DFT results

rhombohedral Sr$_{2}$BN$_{2}$I [R-3m] | PET-OMat-S (machine-learned potential) | shear modulus (VRH average): 16.06 GPa | Hill Young's modulus E$_{H}$: 42.69 GPa | elastic modulus C$_{11}$: 77.90 GPa | elastic modulus C$_{12}$: 31.04 GPa | elastic modulus C$_{13}$: 22.71 GPa | elastic modulus C$_{33}$: 68.37 GPa
trigonal ordered Al$_{0.5}$Ga$_{0.5}$N [P3m1], superlattice, 2/2 stacking | r²SCAN | D$_{calc}$: 4.753 g cm⁻³ | average nearest-neighbor distance ⟨d$_{NN}$⟩: 1.909 angstrom | cell length a: 3.144 angstrom | c-axis lattice parameter: 10.18 angstrom | mean Al–neighbor distance (4 nearest neighbors): 1.903 angstrom | mean Ga–neighbor distance (4 nearest neighbors): 1.937 angstrom
Rb2ZrCl6 [R-3], +3.6% biaxial strain in the (11-20) plane | r2SCAN+D3(BJ) | ΔE vs. the undeformed cell: 6.578 meV/atom | average in-plane stress (σ$_{xx}$ + σ$_{yy}$)/2 (tensile > 0): 0.880 GPa
Cs2RbAsF6 [Fm-3m], +1.6% uniaxial strain along [110], other dimensions held | HSE | calculated band gap: 5.72 eV